When Zr2MnB4 (space group Immm, #71) is calculated with r²SCAN, the volume per atom is 11.3 Å³ per atom.